DFT results

Task: estimate the rev-vdW-DF2 result for the band of the O-H stretch of hydrogen-bonded OH bonded to Hf and Si (one mode per cell) at the reacting site after the step O-SiMe3* + HfCl4 → O-HfCl3* + SiMe3Cl (earlier: SiMe3(NMe2) binds at O-H and loses NMe2 as HNMe2) on (101)-oriented alpha-cristobalite SiO2 with 4.9 Q3 Si-OH surface sites per nm² (1.6 nm² cell) (remark: the product may have lower forms).
Answer: bond length averaged over the stretching bonds 0.990 Å

Q: What does PBEsol give for the band of the antisymmetric C-H stretch of CH2 bonded to O and Ru (one mode per cell) at the reacting site after the step OMe* → H2C=O* + H* (earlier: OMe is adsorbed alone) on Ru(0001) with no preadsorbed species (1.0 nm² cell) (remark: the product may have lower forms)?
A: The bond length averaged over the stretching bonds is 1.107 Å.

Task: estimate the PBEsol result for the band of the Hf-Cl stretch of Cl bonded to Hf (mixed with the antisymmetric Hf-O stretch of OH bonded to two Hf; Hf-O stretch of OH bonded to two Hf; 2 modes per cell) at the reacting site before the step O-H* + O-HfCl3* → (O)2HfCl2* + HCl (earlier: HfCl4 binds at O-H and loses Cl as HCl) on a-HfO2 surface at a coverage of 6.7 OH/nm² (1.2 nm² cell) (remark: one small patch, and a learned potential made the glass).
Answer: bond length averaged over the stretching bonds 2.345 Å

Task: estimate the r²SCAN+rVV10 result for the band of the symmetric N-H stretch of hydrogen-bonded NH2 bonded to Ru and Si (one mode per cell) at the reacting site after the step Ru(chd)(CO)3 → Ru(chd)(CO)2* + CO (chd = 1,3-cyclohexadiene) on β-Si3N4(0001) with 6.0 NH2/nm² and 6.0 NH/nm² (1.5 nm² cell) (remark: the product may have lower forms).
Answer: bond length averaged over the stretching bonds 1.021 Å, Cartesian force constant of the bonded pair projected onto the bond axis 37.8 eV/Å² and H···N H-bond distance 2.14 Å

Task: estimate the PBEsol result for the band of the antisymmetric W-F stretch of F bonded to W (the higher in wavenumber of 2 such; one mode per cell) at the reacting site before the step O-WF5* + H2O → O-WF4(OH)* + HF (earlier: WF6 binds at O-H and loses F as HF) on a-InGaZnO4 surface at a coverage of 6.9 OH/nm² (1.2 nm² cell) (remark: one small patch, and a learned potential made the glass).
Answer: bond length averaged over the stretching bonds 1.912 Å

Q: What does PBEsol give for the band of the C-H stretch of CH3 bonded to N (the lower in wavenumber of 2 such; 2 modes per cell) at the reacting site before the step NMe2* + H* → HNMe2 (earlier: HNMe2 dissociates at a bond to H) on bare Mo(110) (1.1 nm² cell)?
A: The bond length averaged over the stretching bonds is 1.120 Å.

Q: What does rev-vdW-DF2 give for the band of the symmetric Hf-Cl stretch of Cl bonded to Hf (one mode per cell) at the reacting site after the step HfCl3* → HfCl2* + Cl* (earlier: HfCl4 dissociates at its bond to Cl) on clean Si(100)-p(2×2) with buckled dimers (1.2 nm² cell) (remark: the product may have lower forms)?
A: The bond length averaged over the stretching bonds is 2.306 Å.

Task: estimate the r²SCAN+rVV10 result for the band of the Zr-O stretch of O bonded to Mo and Zr (one mode per cell) at the reacting site after the step O-H* + MoO2Cl2 → O-MoO2Cl* + HCl on hydroxylated m-ZrO2(001) (7.5 μ-OH per nm²) (1.1 nm² cell) (remark: the product may have lower forms).
Answer: bond length averaged over the stretching bonds 2.318 Å and Cartesian force constant of the bonded pair projected onto the bond axis 0.5 eV/Å²

Task: estimate the r²SCAN+rVV10 result for the band of the antisymmetric Al-O stretch of O bonded to three Al and Mo (the higher in wavenumber of 2 such; one mode per cell) at the reacting site after the step MoF6 → MoF5* + F* on clean (0001) face of α-phase Al2O3 (1.4 nm² cell) (remark: the product may have lower forms).
Answer: bond length averaged over the stretching bonds 1.836 Å and Cartesian force constant of the bonded pair projected onto the bond axis 8.9 eV/Å²

Task: estimate the PBEsol result for the band of the Si-O stretch of O bonded to three Mg and Si (mixed with the symmetric Mg-O stretch of O bonded to three Mg and Si; one mode per cell) at the reacting site after the step O-H* + SiMe3(NMe2) → O-SiMe3* + HNMe2 on hydroxylated MgO(111) with 13.1 bridging OH groups per nm² (0.9 nm² cell) (remark: the product may have lower forms).
Answer: bond length averaged over the stretching bonds 1.630 Å

Task: estimate the PBEsol result for the band of the As-S stretch of S bonded to As and two Ga (one mode per cell) on GaAs(100)-(2×2), ending in As-S pairs (1.3 nm² cell).
Answer: bond length averaged over the stretching bonds 2.343 Å

Q: What does r²SCAN+rVV10 give for the band of the antisymmetric Ga-N stretch of N bonded to three Ga and Si (the higher in wavenumber of 2 such; one mode per cell) at the reacting site after the step SiMe3(NMe2) → SiMe3* + NMe2* on uncovered GaN(10-10) (1.0 nm² cell) (remark: the product may have lower forms)?
A: The bond length averaged over the stretching bonds is 1.980 Å and the Cartesian force constant of the bonded pair projected onto the bond axis is 6.6 eV/Å².

Q: What does rev-vdW-DF2 give for the band of the symmetric Mo-O stretch of O bonded to Mo and three Zn (mixed with the Zn-O stretch of O bonded to Mo and three Zn; one mode per cell) at the reacting site after the step MoO2Cl2 → MoO2Cl* + Cl* on bare wurtzite ZnO(10-10) (1.3 nm² cell) (remark: the product may have lower forms)?
A: The bond length averaged over the stretching bonds is 1.986 Å.

Task: estimate the rev-vdW-DF2 result for the band of the symmetric N-C stretch of CH3 bonded to N (one mode per cell) at the reacting site before the step NMe2* + H* → HNMe2 (earlier: HNMe2 dissociates at a bond to H) on Ir(111) with no preadsorbed species (1.0 nm² cell).
Answer: bond length averaged over the stretching bonds 1.475 Å

Task: estimate the rev-vdW-DF2 result for the band of the symmetric N-C stretch of CH3 bonded to N (one mode per cell) at the reacting site after the step SiMe3(NMe2) → SiMe3* + NMe2* on uncovered InP(110) (1.5 nm² cell) (remark: the product may have lower forms).
Answer: bond length averaged over the stretching bonds 1.449 Å

Task: estimate the r²SCAN+rVV10 result for the band of the C-H stretch of CH2 bonded to C and N (the higher in wavenumber of 2 such; one mode per cell) at the reacting site after the step Hf(NEtMe)4 → Hf(NEtMe)3* + NEtMe* on clean Ge(100)-p(2×2) with buckled dimers (1.3 nm² cell) (remark: the product may have lower forms).
Answer: bond length averaged over the stretching bonds 1.097 Å and Cartesian force constant of the bonded pair projected onto the bond axis 28.6 eV/Å²